crystal & symmetry & lab value & functional & result \\
\hline
monoclinic Fe$_{2}$(NH$_{3}$)$_{2}$S$_{3}$ & Cm & - & r2SCAN & mass density 2.02 g/cc; E$_{hull}$ (compound itself excluded from the hull) 26 meV per atom; E$_{coh}$ 3.62 eV/atom \\
tetragonal Ag$_{2}$GaBS$_{4}$ & I$\bar{4}$ & - & r2SCAN & mass density 4.69 g/cc; E$_{hull}$ (compound itself excluded from the hull) 13 meV per atom \\
hexagonal V$_{5}$CP$_{3}$ & P6$_{3}$/mcm & - & PBE & mass density 5.72 g/cc; E$_{hull}$ (compound itself excluded from the hull) 57 meV per atom; E$_{coh}$ 5.77 eV/atom; N(E$_{F}$) 0.80 per eV per atom \\
Co2AsP5 & C2/m & - & r2SCAN & mass density 4.90 g/cc; E$_{hull}$ (compound itself excluded from the hull) 25 meV per atom; E$_{coh}$ 4.10 eV/atom; N(E$_{F}$) 0.01 per eV per atom \\
hexagonal CaMoC$_{2}$ & P6$_{3}$/mmc & - & r2SCAN & mass density 5.10 g/cc; E$_{coh}$ 5.82 eV/atom; N(E$_{F}$) 0.25 per eV per atom \\
monoclinic Ta$_{2}$V$_{2}$CrOs$_{3}$ & Pm & - & r2SCAN & mass density 15.30 g/cc; E$_{coh}$ 6.87 eV/atom; N(E$_{F}$) 0.77 per eV per atom \\
monoclinic Na$_{2}$WTcO$_{6}$ & C2/m & - & r2SCAN+U & mass density 6.24 g/cc; E$_{hull}$ (compound itself excluded from the hull) 17 meV per atom \\
orthorhombic Mn$_{4}$CoCuGa$_{2}$ & Pmn2$_{1}$ & - & r2SCAN & mass density 7.42 g/cc; E$_{coh}$ 3.58 eV/atom; N(E$_{F}$) 0.43 per eV per atom \\
α-AgVO$_{3}$ & C2/c & AgVO3 (orthorhombic): density = 5200 kg/m³, or 5.2 g/cm³ & PBEsol & mass density 4.80 g/cc \\
cubic YUAs$_{2}$ & Fd$\bar{3}$m & - & r2SCAN & mass density 7.87 g/cc; E$_{hull}$ (compound itself excluded from the hull) 8 meV per atom; E$_{coh}$ 5.34 eV/atom; N(E$_{F}$) 0.49 per eV per atom \\
orthorhombic YCrO$_{3}$ & - & density = 5780 kg/m³ & r2SCAN+U & mass density 5.73 g/cc; E$_{hull}$ (compound itself excluded from the hull) -59 meV per atom \\
Ba3Ca3TlBi2F & Amm2 & - & r2SCAN+rVV10 & mass density 5.61 g/cc; E$_{coh}$ 3.55 eV/atom \\